Simulation summary

Calculations on an Rh atom occupying an Ta site in amorphous Ta4N5 (site-averaged) with RPBE on r2SCAN geometries (remark: not checked against measurements; a learned potential made the glass; sites were chosen for an easy hop of the host's atom) yield a barrier to hop into a neighbouring Ta vacancy of 0.81 eV. Calculations on a nearest-neighbor H_i–V_C pair in C [Fd-3m] (charge 0, spin 3/2, about C3v symmetry, nucleus: C with 4 C at 1.49 to 1.55 Å, 1.49 Å from the atom with the most spin, mean of 3 alike) with DD-PBE0 on HSE06 geometries (remark: a state with opposed spins is lower; not HSE06's ground state) yield an isotropic ¹³C hyperfine coupling a of -6.85 MHz, an axial ¹³C hyperfine coupling b (A∥ = a + 2b) of 1.02 MHz and a net spin on the atom (in its Voronoi cell) of 0.007 electrons. With HSE06 ΔSCF on r2SCAN+rVV10 geometries, we obtain for a surface O atom (bonded to H and Si, and to Ti of the adsorbate; 0.1 Å above the adsorbate-free surface's top heavy atom; one of 2 alike) beside intact adsorbed TiF4 on α-cristobalite SiO2(101) with 4.9 single silanols per nm² (coverage 0.61 per nm²) (remark: its lab check passed, but had no case like this) a core-level O 1s binding energy (from the vacuum level of the adsorbate-free surface, calibrated to one measured line) of 539.50 eV and a core-level O 1s binding-energy shift (relative to the substrate's own line) of 1.55 eV. With PBE0-D3(BJ)//ωB97X-D3(BJ), we obtain for the gas-phase ion-pair formation e⁻ + SiHClBr → SiHBr⁺ + Cl⁻ + e⁻ (remark: not checked against measurements) a thermochemical threshold energy at 0 K of 8.85 eV. Calculations on HBr(ads) on β-Si3N4(0001), surface termination 6.0 NH2/nm² + 6.0 NH/nm² (molecular adsorption, coverage 0.67 nm⁻²) with RPA+rSE@PBEsol//r2SCAN+rVV10 (remark: not checked against measurements; at best metastable, as a reacted form is lower in r2SCAN+rVV10) yield an adsorption energy (negative if bound) of -0.18 eV. With harmonic transition-state theory on r2SCAN+rVV10//rev-vdW-DF2, we obtain for TiF4* + H* → TiF3* + HF* on TiN(100) (N/Ti termination) (remark: the same calculation in rev-vdW-DF2 missed its lab check on barriers; freeing the products takes more than this barrier; a reactant or product has no intact minimum) a log10 of the forward rate constant in s⁻¹ (200 °C, per site at unit coverages) of -14.3, a log10 of the forward rate constant in s⁻¹ (300 °C, per site at unit coverages) of -9.4 and a log10 of the forward rate constant in s⁻¹ (400 °C, per site at unit coverages) of -6.0. With rev-vdW-DF2 on r2SCAN+rVV10 geometries, we obtain for the reaction Al-O + HCl → Al-Cl + H-O of one molecule with one Al-O bond in amorphous Al2O3 (at one 1.83 Å bond picked as typical, with the attacked Al bonded to 5 O, and the leaving O to 3 Al at angles of 98° and 107° to the bond) (remark: the same calculation in r2SCAN+rVV10 missed its lab check on reaction energies; a learned potential made the glass; other bonds change too; the search is unsure in glasses with a metal; the molecule falls apart with no barrier; the attacked bond doesn't fully break) a reaction energy (from the free gas and the empty glass, negative if favourable) of 3.66 eV. With harmonic transition-state theory on RPBE//rev-vdW-DF2, we obtain for AlH(CH3)* → AlH* + CH3* on Al-terminated RuAl(100) a log10 of the forward rate constant in s⁻¹ (200 °C) of 6.8, a log10 of the forward rate constant in s⁻¹ (300 °C) of 7.9, a log10 of the forward rate constant in s⁻¹ (400 °C) of 8.6 and a log10 of the backward rate constant in s⁻¹ (300 °C, per site at unit coverages) of 8.2.